optB86b-vdW gives a CuCo2Sc4(0001) slab [No. 166] (21.1 Å film) a D(E) averaged from about 0.2 eV below to about 0.2 eV above EF of 0.791 states/eV per atom.
r2SCAN meta-GGA predicts that InAu2SbO4 [No. 10] has an E_mix (ref. AuInO2 and AuSbO2, both R-3m) of -17.50 meV/atom.
DFT (PBEsol) predicts that CrNbTe5 [No. 11] (remark: without LO-TO splitting) has a highest Γ-point phonon frequency of 244 1/cm.
BEEF-vdW predicts that an Al2GaPdLa(100) slab [No. 44] (8.6 Å film) has a D(E) averaged from about 0.2 eV below to about 0.2 eV above EF of 0.685 states/eV per atom.
HSE06 hybrid DFT gives v_Ga⁰ (4-fold site) in Ga2VO4 [No. 74] (28-atom cell) a D(E) averaged from about 0.4 eV below to about 0.4 eV above EF of 0.114 states/eV per atom, a degree of spin polarisation around EF of 68.00 %, a total magnetic moment per cell of 0.984 μB and a maximum spin magnetic moment on a single atom of 2.101 μB.
DFT-LDA gives a neutral Mo vacancy (site 4 of 7) in Ti3Mo13 [Amm2] (32-atom cell) a D(E) averaged from about 0.4 eV below to about 0.4 eV above EF of 0.781 states/eV per atom.
r2SCAN meta-GGA predicts that a SnAl2Sr3Ge(100) slab [No. 44] (10.8 Å film) has a nearest-neighbor distance averaged over all atoms of 2.917 Å, a film thickness t from the outermost nuclear positions of 9.564 Å and a minimum interatomic distance of 2.439 Å.
PBE0 gives ordered PbSnTe1.5Se0.5 [No. 8] a calculated energy gap of 1.32 eV.
r²SCAN+SOC predicts that an Ir2Hf2Ca(100) slab [No. 139] (8.8 Å film) has a surface energy γ of 1.69 J m⁻².
HSE06 hybrid DFT gives an ordered Cd0.5Zn0.5S(110) slab [No. 31] (6.8 Å film) a calculated energy gap of 2.96 eV.
PBEsol+DMFT gives a MnCaOS(100) slab [No. 36] (7.5 Å film) (remark: not the ground state) a maximum long-time d-shell magnetic moment in the paramagnetic phase of 4.792 μB and a maximum equal-time d-shell moment of 4.813 μB.
SOGGA predicts that AlPu3 [No. 99] has a D(E) averaged from about 0.4 eV below to about 0.4 eV above EF of 2.461 states/eV per atom and a maximum spin magnetic moment on a single atom of 3.905 μB.